DFT results

Formula  Space group  Case  Functional  Result
Fe7Ge3  C2/m  (100) facet  DFT-r2SCAN  surface energy per unit area 1.39 J/m^2
GaTaRh2  Fm-3m  -  DFT-PBEsol  cell volume per atom 14.7 Å3/atom
Li4Bi2O5  P-1  -  DFT-r2SCAN  G 34 GPa; E-modulus 85 GPa
C15 CaNi2  Fd-3m  -  DFT-r2SCAN  spectral bandwidth of optical hyperbolicity 0.00 eV; CIELAB chroma 12; CIE L* 80; a* value -2; b* (yellowness/blueness) 12; minimum principal-axis plasma energy ħω_p,min 3.30 eV
CdI2-type silicon(IV) sulfide  -  start: r²SCAN  GW (G0W0@r2SCAN)  calculated electronic band gap 2.68 eV
CrBa3O6  Cmc2_1  -  r2SCAN+U  magnetic moment per atom 0.00 Bohr magnetons per atom
Zn3Ag2La  P6/mmm  -  DFT-r2SCAN  formation energy per atom -0.29 eV/atom
NaGe3P3  Pmc21  -  DFT-r2SCAN  κL along a at 300 K (BTE, r2SCAN) 10.06 W/(m K); r2SCAN lattice thermal conductivity κL in the b direction at 300 K from the phonon Boltzmann equation 0.80 W/(m K); c-axis lattice thermal conductivity at 300 K from the Boltzmann transport equation with r2SCAN 2.04 W/(m K); MFP below which phonons contribute 50% of κ_lat at 300 K (r²SCAN, BTE) 28.0 nm; direction-averaged phonon thermal conductivity of the isotopically pure crystal at 300 K from the Boltzmann transport equation with r2SCAN 4.42 W/(m K); proportion of heat-carrying phonon scattering due to four-phonon interactions in an r2SCAN BTE calculation at 300 K 12.0 %
Bi2ZnK4  C222_1  -  r2SCAN+rVV10  calculated electronic band gap 0.89 eV
Al3Zr5C  P6_3/mcm  (11-21) facet  DFT-r2SCAN  surface energy per unit area 1.95 J/m^2
Na4ZnP2  R-3m  -  r2SCAN+rVV10  cell volume per atom 24.5 Å3/atom
Ag3Al  Fm-3m  -  DFT-r2SCAN  magnetic moment per atom 0.00 Bohr magnetons per atom
Cd3O2S  Cc  -  r2SCAN's bands fitted to HSE06's (with spin-orbit coupling)  E_CBM − E_VBM of the bands used (HSE06+SOC) 1.14 eV
Ga2InN3  Cmc2_1  -  r2SCAN+rVV10  formation energy per atom -0.52 eV/atom
Sr6CdZrB6O18  R-3  temperature: 300, mass of: Cd, mass: 24.0  Boltzmann equation in r2SCAN, with Cd's mass set to 24  r2SCAN Boltzmann-transport lattice thermal conductivity κ_lat at 300 K, averaged over x, y and z, with the mass of one element artificially changed 1.43 W/(m K); largest eigenvalue of κ_lat (r2SCAN, phonon BTE, T = 300 K, one element's mass altered) 1.69 W/(m K); lowest directional κL at 300 K (r2SCAN, phonon BTE, mass of one element altered) 1.30 W/(m K); r2SCAN-BTE phonon thermal conductivity anisotropy factor (highest/lowest direction) at 300 K after changing the atomic mass of one element 1.30; κ_lat (avg., isotopically pure, 300 K, r2SCAN-BTE, mass of one element modified) 1.44 W/(m K); mean relative phonon linewidth at 300 K (BTE, r2SCAN, one element's mass changed) 3.85 %
Ti8O13  R-3  -  DFT-r2SCAN  ρ_calc 4.08 g cm⁻³; energy above the convex hull of competing phases 28 meV/atom; atomisation energy per atom 6.72 eV/atom
AgAsO4  C2/c  -  r2SCAN+U  calculated electronic band gap 1.54 eV
V5Mg8O16  P1  -  DFT-r2SCAN  G 90 GPa; E-modulus 228 GPa
SnGa2Te  I-42d  -  strained cells' levels (r2SCAN, without spin-orbit coupling)  hole deformation potential Ξh 1.8 eV
Al5As3S3  Cm  -  DFT-r2SCAN  ρ_calc 3.06 g cm⁻³; energy above the convex hull of competing phases 34 meV/atom; atomisation energy per atom 4.09 eV/atom
K2SiAs2  Ibam  -  DD-RSH-CAM with spin-orbit coupling  calculated electronic band gap 2.13 eV
magnesium hydroxide fluoride  Pnma  (001) facet  DFT-r2SCAN  E_vac − E_VBM 6.79 eV
Nb2LaGe2  I4/mmm  -  r2SCAN, harmonic  r2SCAN frequency of the lowest optical mode at Γ (negative values denote imaginary frequencies) 126 cm⁻¹; largest vibrational wavenumber at the Brillouin-zone centre (r2SCAN, LO shift omitted) 256 cm⁻¹; r2SCAN frequency of the softest cell-doubling mode (imaginary shown as negative) 85 cm⁻¹; r²SCAN minimum phonon frequency (negative if imaginary, otherwise set to 0) 0 cm⁻¹; maximum phonon energy ħω_max (r²SCAN) 266 cm⁻¹; r²SCAN mean phonon frequency 168 cm⁻¹
Na3CoO3  P-1  -  DFT-r2SCAN  MFP below which phonons contribute 50% of κ_lat at 300 K (r²SCAN, BTE) 14.9 nm; proportion of heat-carrying phonon scattering due to four-phonon interactions in an r2SCAN BTE calculation at 300 K 10.4 %
TaLi7O6  R3  -  DFT-r2SCAN  κL along a at 300 K (BTE, r2SCAN) 3.40 W/(m K); r2SCAN lattice thermal conductivity κL in the b direction at 300 K from the phonon Boltzmann equation 3.40 W/(m K); c-axis lattice thermal conductivity at 300 K from the Boltzmann transport equation with r2SCAN 4.68 W/(m K); MFP below which phonons contribute 50% of κ_lat at 300 K (r²SCAN, BTE) 27.5 nm; direction-averaged phonon thermal conductivity of the isotopically pure crystal at 300 K from the Boltzmann transport equation with r2SCAN 3.84 W/(m K); proportion of heat-carrying phonon scattering due to four-phonon interactions in an r2SCAN BTE calculation at 300 K 6.3 %
SrPb2SnTe4  R-3m  -  r2SCAN+rVV10  cell volume per atom 34.4 Å3/atom
Cu2Th3Ge4  C2/m  -  DFT-r2SCAN  ρ_calc 9.72 g cm⁻³; energy above the convex hull of competing phases -17 meV/atom; atomisation energy per atom 5.29 eV/atom; N(EF) 0.23 per eV per atom
NiAs-type titanium monoantimonide  P6_3/mmc  -  DFT (LDA)  magnetic moment per atom 0.00 Bohr magnetons per atom
UNiBa2O6  Fm-3m  -  r2SCAN+U  ρ_calc 7.61 g cm⁻³; energy above the convex hull of competing phases -7 meV/atom
Rh3Ni  P6_3/mmc  (20-21) facet  DFT-r2SCAN  work function Φ 4.93 eV
Ni6Sc12Si  Im-3  (211) facet  DFT-r2SCAN  surface energy per unit area 1.43 J/m^2
La4Pt3Ag  Pmm2  -  DFT-r2SCAN  incompressibility 78 GPa